Calculated properties

clean (110)-oriented RuAl surface, surface Ru atom (bonded to 6 Al and 4 Ru, and to O of the adsorbate; level with the adsorbate-free surface's top heavy atom; one of 4 alike) beside reacted H2O2 (split into 2 × OH (on Al and Ru)), θ = 1.00 nm⁻² / r2SCAN on r2SCAN+rVV10 geometries (remark: other products may be lower) / Q_Bader of Ru (ground state): -1.50 e / Bader charge on core-ionised Ru, counting the hole's positive charge: -1.38 e
Ru(0001)-p(2×2)-O (θ = 1/4, hcp sites), surface Ru atom (bonded to 9 Ru, and to N of the adsorbate; 1.1 Å below the adsorbate-free surface's top heavy atom; one of 2 alike) beside intact adsorbed Mo(NMe2)4, θ = 0.99 nm⁻² / r2SCAN on r2SCAN+rVV10 geometries (remark: partly dissociated, with a bond stretched by over 18%) / Q_Bader of Ru (ground state): 0.16 e / Bader charge on core-ionised Ru, counting the hole's positive charge: -0.14 e
one extra Ru atom in carbon-doped silicon oxide (SiCOH) with a 1:3 methyl-to-Si ratio, q = +1, mean over supercells / r2SCAN meta-GGA (remark: the glass is a bond-switching model) / Q_Bader(Ru) at the saddle point of the migration path: 0.78 e / transition-state total magnetic moment for migration: 3 Bohr magnetons / minimum Ru–neighbour separation at the saddle point of the migration path: 2.18 Å / E_strain of the glass (transition state of migration): 0.48 eV
Pt [Fm-3m], Ru on Pt's site at the intrinsic stacking fault on (111) / r2SCAN meta-GGA / Bader charge of Ru at the site nearest the fault plane: 0.60 e / nearest-neighbour distance of Ru at the site closest to the fault plane: 2.765 Å / QTAIM charge of Ru at a site remote from the fault: 0.60 e / nearest-neighbor distance of Ru far from the fault: 2.755 Å / relaxation volume far from the fault: -1.0 Å³
Al3Sc (scandium trialuminide) [#221], Ru on Sc's site at the superlattice intrinsic stacking fault on (111), fault vector 1/3[-1-12] / r2SCAN meta-GGA / Bader charge of Ru at the site nearest the fault plane: -2.78 e / nearest-neighbour distance of Ru at the site closest to the fault plane: 2.541 Å / QTAIM charge of Ru at a site remote from the fault: -2.85 e / nearest-neighbor distance of Ru far from the fault: 2.468 Å / relaxation volume far from the fault: -7.7 Å³
α-cristobalite SiO2(101) with 4.9 single silanols per nm², Ru atom (in a molecule with no bond to the surface; bonded to 10 C) of intact adsorbed (benzene)(1,3-cyclohexadiene)ruthenium, coverage 0.61 per nm² / r2SCAN on r2SCAN+rVV10 geometries / Q_Bader of Ru (ground state): 0.56 e / Bader charge on core-ionised Ru, counting the hole's positive charge: 0.29 e / change in adsorbate Bader electron population from the ground state to the core-hole state (overestimates electron transfer): 0.07
amorphous Al2SiO5 with one added Ru atom, q = 0, mean over supercells / r2SCAN meta-GGA (remark: a learned potential made the glass) / Bader charge of ruthenium (Ru) at the beginning of the diffusion hop: 0.14 e / initial-state total magnetic moment for migration: 0 Bohr magnetons / Ru nearest-neighbor distance before migration: 2.15 Å / strain energy of the glass in the initial state of migration: 5.00 eV
interstitial Ru in a-SiCN:H with 21 at.% H, in the +2 charge state, mean over the most stable site of each cell / r2SCAN meta-GGA (remark: the glass is a bond-switching model; charge or spin leaves the guest in some cells; the guest binds to a flaw of the glass in some cells) / Bader charge of Ru: 0.06 e / M_tot: 1 Bohr magnetons